Simulation summary

1. cubic CdTe, under biaxial strain of -2.4% in the (001) plane: PBE0 theoretical lowest direct band-gap energy E_dir 2.116 eV [measured: unstrained CdTe (F-43m): band gap = 1.45 eV (bulk)]
2. rock-salt SrSe (Fm-3m, No. 225), +2.25% shear, axes [001] and [110]: HSE06@PBE theoretical Eg 3.03 eV [measured: unstrained SrSe (NaCl structure, Fm-3m): band gap = 3.81 eV (2 K, indirect, X-Gamma)]
3. ordered ZnTe0.5Se0.5 (P-4m2, No. 115): PBE alloy formation enthalpy from the F-43m parent compounds ZnSe and ZnTe 22.70 meV atom⁻¹
4. ordered NaBr0.5Cl0.5 (P4/mmm, No. 123): rSCAN CBM effective mass 0.36 m_e
5. hcp Ti, under 5 GPa pressure: PBEsol relative volume change -3.846 %
6. tantalum titanium carbide TaTi3C4 (Pm-3m, No. 221): PBE electronic DOS in a window of about ±0.4 eV centered on the Fermi energy 0.238 states/eV per atom, G_VRH 194.3 GPa, Hill Young's modulus EH 471.6 GPa, frequency of the highest optical mode at Γ in the computed cell 637.2 1/cm, Poisson's ratio (Hill) 0.213, polycrystalline longitudinal sound velocity 8.501 km/s
7. AlB2-type MgB2 (P6/mmm, No. 191), -1% axial strain in the [11-20] direction: r2SCAN λ 0.671, mean free path of electrons at 300 K 18.71 nm [measured: unstrained MgB2 (P6/mmm): electron–phonon coupling constant = 0.9 (by McMillan's formula, from measured Tc and average phonon energy, mu* = 0.1 assumed)]
8. ordered ZnS0.5Se0.5 (P-4m2, No. 115), under biaxial strain of -1% in the (001) plane: PBEsol atomic volume 20.5 Å3/atom